First-principles data

Task: estimate the transition-state theory on ωB97M-V//r2SCAN+rVV10 result for the reaction O-H* + SiMe3(NMe2) → O-SiMe3* + HNMe2 (SiMe3(NMe2) = (dimethylamino)trimethylsilane) on hydroxylated monoclinic HfO2(-111), with 2.3 terminal OH and 2.3 bridging OH per nm² (1.31 nm² cell, gas at 10 Pa) (remark: r2SCAN+rVV10 missed its lab check on sticking probabilities; the reference surface relaxed to a lower form).
Answer: log10 of the reverse rate constant in s⁻¹ (250 °C) -0.6 and log10 of the reaction probability per collision (250 °C) -4.1

Q: What does transition-state theory on r2SCAN+rVV10 give for the reaction MoCl5 → MoCl4* + Cl* at a full inhibitor layer of trimethoxy(propyl)silane (bound by Si(nPr)(OMe)3 + H* → SiC5H13O2* + CH4O; 2.3 per nm²) on hydroxylated m-ZrO2(-111), bridging OH coverage 4.5 nm⁻² (1.33 nm² cell, gas at 10 Pa) (remark: not checked against measurements; a higher saddle may lie on the way; a surface atom is drawn up, over an unknown barrier; from a constrained structure, not a true saddle; other bonds change too; with estimated vibrations)?
A: The log10 of the reverse rate constant in s⁻¹ (400 °C) is -4.7.

Task: estimate the transition-state theory on rev-vdW-DF2//r2SCAN+rVV10 result for the reaction N-H* + HfCp2Cl2 → N-Hf(C5H5)2Cl* + HCl (HfCp2Cl2 = dichlorobis(cyclopentadienyl)hafnium) on amorphous Si3N4 with surface densities of 4.3 NH2 and 4.3 NH per nm² (1.16 nm² cell, gas at 10 Pa) (remark: this method missed its lab check on sticking probabilities; its edge-sharing tetrahedra may be unusually reactive; one patch of a glass that a learned potential made; the adsorbed by-product has given its proton to another atom; the slab has a lower form).
Answer: log10 of the reverse rate constant in s⁻¹ (250 °C) 5.7

Task: estimate the transition-state theory on r2SCAN+rVV10 result for the reaction HfCpCl3 → C5H4Cl3Hf* + H* (by C-H scission; HfCpCl3 = trichloro(cyclopentadienyl)hafnium) on clean molybdenum (110) surface (1.12 nm² cell, gas at 10 Pa) (remark: this method missed its lab check on sticking probabilities; a lower path may exist; other bonds change too; with estimated vibrations).
Answer: log10 of the reverse rate constant in s⁻¹ (250 °C) 5.2 and log10 of the reaction probability per collision (250 °C) 0.0